{"formula": "isolated Hf atom on unsupported graphene with a 21.8° tilt GB made up of five- and seven-membered rings", "case": "at the transition state for passing through", "xc": "r²SCAN+rVV10", "out-of-plane distance from the centre plane of the sheet [Å]": 0.18, "atoms-in-molecules (AIM) charge on Hf [e]": 2.20, "Hirshfeld magnetic moment of Hf [μ_B]": 0.00, "total magnetic moment [μ_B]": 0, "distance of closest approach between Hf and C atoms [Å]": 2.05, "ΔE_def(sheet) [eV]": 12.35}
{"formula": "single Rh atom on freestanding pristine monolayer 1T-HfSe2", "case": "where it lands", "xc": "r²SCAN+rVV10", "remark": "this method missed its lab check", "out-of-plane distance from the centre plane of the sheet [Å]": 1.97}
{"formula": "free-standing graphene sheet with one Ne atom on it and a V6 pore (one missing hexagon) whose 6 edge atoms are replaced by O", "case": "at the transition state for passing through", "xc": "r²SCAN+rVV10", "out-of-plane distance from the sheet's midplane [Å]": 0.01, "lateral distance from the defect center [Å]": 0.00, "partial charge on Ne (Bader) [e]": -0.01, "d_min(guest Ne–sheet O) [Å]": 2.83, "pore expansion (mean in-plane displacement of the nearest atoms away from the guest) [Å]": 0.00, "maximal single-atom displacement in the host sheet [Å]": 0.00}
{"formula": "single Li atom on freestanding 1H-phase MoTe2 monolayer with two Te vacancies on opposite faces at nearest sites", "case": "where it lands", "xc": "r²SCAN+rVV10", "remark": "this method missed its lab check", "out-of-plane distance from the centre plane of the sheet [Å]": 2.48}
{"formula": "individual Hf atom on a substrate-free, vacancy-free h-BN single layer", "case": "where it lands", "xc": "r²SCAN+rVV10", "remark": "this method missed its lab check", "out-of-plane distance from the centre plane of the sheet [Å]": 2.11}
{"formula": "one Ir atom on a perfect hexagonal SiO2 bilayer sheet without a substrate", "case": "where it lands", "xc": "r²SCAN+rVV10", "remark": "this method missed its lab check", "out-of-plane distance from the centre plane of the sheet [Å]": 4.38}
{"formula": "Hf single atom on pristine 1H-phase MoTe2 monolayer, free-standing", "case": "where it lands", "xc": "r²SCAN+rVV10", "remark": "this method missed its lab check", "out-of-plane distance from the centre plane of the sheet [Å]": 3.56}
{"formula": "Zr adatom on free-standing DV-graphene with 4 rim C atoms exchanged for O", "case": "at the transition state for passing through", "xc": "r²SCAN+rVV10", "out-of-plane distance from the centre plane of the sheet [Å]": 1.23, "atoms-in-molecules (AIM) charge on Zr [e]": 2.20, "Hirshfeld magnetic moment of Zr [μ_B]": 0.00, "total magnetic moment [μ_B]": 0, "distance of closest approach between Zr and O atoms [Å]": 1.91, "distance of closest approach between Zr and C atoms [Å]": 2.13}
{"formula": "one Pd atom on substrate-free monolayer 1H-MoS2 with one vacant Mo site", "case": "where it lands", "xc": "r²SCAN+rVV10", "remark": "this method missed its lab check", "out-of-plane distance from the centre plane of the sheet [Å]": 0.46}
{"formula": "single Pd atom on freestanding 1H-phase WSe2 monolayer with two Se vacancies on opposite faces at nearest sites", "case": "at the transition state for passing through", "xc": "r²SCAN+rVV10", "out-of-plane distance from the centre plane of the sheet [Å]": 1.21, "atoms-in-molecules (AIM) charge on Pd [e]": -0.46, "Hirshfeld magnetic moment of Pd [μ_B]": 0.00, "total magnetic moment [μ_B]": 0, "distance of closest approach between Pd and W atoms [Å]": 2.48, "ΔE_def(sheet) [eV]": 3.86}
{"formula": "V single atom on pristine GaS monolayer, free-standing", "case": "at the transition state for passing through", "xc": "r²SCAN+rVV10", "out-of-plane distance from the centre plane of the sheet [Å]": 1.48, "atoms-in-molecules (AIM) charge on V [e]": 1.01, "Hirshfeld magnetic moment of V [μ_B]": 2.36, "total magnetic moment [μ_B]": 3, "distance of closest approach between V and S atoms [Å]": 2.36, "distance of closest approach between V and Ga atoms [Å]": 2.37}
{"formula": "lone Pt adatom on a suspended 1H-MoS2 sheet, one layer thick, strained 6% in biaxial tension, with two nearest S vacancies on opposite surfaces", "case": "at its deepest site", "xc": "r²SCAN+rVV10", "out-of-plane distance from the centre plane of the sheet [Å]": 0.00, "atoms-in-molecules (AIM) charge on Pt [e]": -0.84, "distance of closest approach between Pt and Mo atoms [Å]": 2.38}
{"formula": "lone Cu adatom on a suspended 1H-MoS2 sheet, one layer thick, strained 2% in biaxial tension, with two nearest S vacancies on opposite surfaces", "case": "where it lands", "xc": "r²SCAN+rVV10", "remark": "this method missed its lab check", "out-of-plane distance from the centre plane of the sheet [Å]": 1.88}
{"formula": "one Ca atom on substrate-free monolayer 1H-MoS2 with one vacant Mo site", "case": "at its deepest site", "xc": "r²SCAN+rVV10", "out-of-plane distance from the centre plane of the sheet [Å]": 0.00, "atoms-in-molecules (AIM) charge on Ca [e]": 1.35, "Hirshfeld magnetic moment of Ca [μ_B]": 0.09, "total magnetic moment [μ_B]": 2, "distance of closest approach between Ca and S atoms [Å]": 2.64, "distance of closest approach between Ca and Mo atoms [Å]": 3.29}
{"formula": "one Ti atom adsorbed on suspended graphene with an SW(55-77) defect", "case": "where it lands", "xc": "r²SCAN+rVV10", "remark": "this method missed its lab check", "out-of-plane distance from the centre plane of the sheet [Å]": 1.43}
{"formula": "one Ag atom on a perfect hexagonal SiO2 bilayer sheet without a substrate", "case": "at its deepest site", "xc": "r²SCAN+rVV10", "out-of-plane distance from the centre plane of the sheet [Å]": 0.01, "atoms-in-molecules (AIM) charge on Ag [e]": 0.09, "Hirshfeld magnetic moment of Ag [μ_B]": 0.57, "total magnetic moment [μ_B]": 1, "distance of closest approach between Ag and O atoms [Å]": 3.08, "distance of closest approach between Ag and Si atoms [Å]": 3.44}
{"formula": "one Bi atom on substrate-free monolayer 1H-WS2 with one vacant W site", "case": "where it lands", "xc": "r²SCAN+rVV10", "remark": "this method missed its lab check", "out-of-plane distance from the centre plane of the sheet [Å]": 2.77}
{"formula": "single Hf atom on S-deficient freestanding monolayer 1T-PtS2, with a closest pair of S atoms removed from the top and bottom surfaces", "case": "where it lands", "xc": "r²SCAN+rVV10", "remark": "this method missed its lab check", "out-of-plane distance from the centre plane of the sheet [Å]": 1.14}
{"formula": "one Bi atom on free-standing single-layer h-BN with a one-ring hole of six atoms, mono-H-terminated at its 6 rim atoms", "case": "at the transition state for passing through", "xc": "r²SCAN+rVV10", "out-of-plane distance from the centre plane of the sheet [Å]": 0.48, "atoms-in-molecules (AIM) charge on Bi [e]": 0.40, "Hirshfeld magnetic moment of Bi [μ_B]": 0.82, "total magnetic moment [μ_B]": 1, "distance of closest approach between Bi and B atoms [Å]": 2.40, "distance of closest approach between Bi and N atoms [Å]": 2.41}
{"formula": "Ru/1H-WS2 free-standing monolayer with a four-S vacancy cluster made of two adjacent empty columns (one Ru atom)", "case": "at the transition state for passing through", "xc": "r²SCAN+rVV10", "out-of-plane distance from the centre plane of the sheet [Å]": 0.34, "atoms-in-molecules (AIM) charge on Ru [e]": -0.43, "distance of closest approach between Ru and W atoms [Å]": 2.33, "ΔE_def(sheet) [eV]": 3.86}
{"formula": "one Cu atom on free-standing pristine monolayer h-BN, at 2% biaxial tension", "case": "where it lands", "xc": "r²SCAN+rVV10", "remark": "this method missed its lab check", "out-of-plane distance from the centre plane of the sheet [Å]": 2.09}
{"formula": "single Pt atom on a freestanding h-BN sheet, one layer thick, with one B atom removed", "case": "where it lands", "xc": "r²SCAN+rVV10", "remark": "this method missed its lab check", "out-of-plane distance from the centre plane of the sheet [Å]": 1.28}
{"formula": "single Ta atom on freestanding pristine monolayer 1T-TiS2", "case": "at the transition state for passing through", "xc": "r²SCAN+rVV10", "out-of-plane distance from the centre plane of the sheet [Å]": 0.79, "atoms-in-molecules (AIM) charge on Ta [e]": 1.56, "Hirshfeld magnetic moment of Ta [μ_B]": 0.02, "total magnetic moment [μ_B]": 1, "distance of closest approach between Ta and S atoms [Å]": 2.27, "distance of closest approach between Ta and Ti atoms [Å]": 2.70}
{"formula": "single Mo adatom on free-standing pristine graphene under 6% biaxial tensile strain", "case": "where it lands", "xc": "r²SCAN+rVV10", "remark": "this method missed its lab check", "out-of-plane distance from the centre plane of the sheet [Å]": 1.59}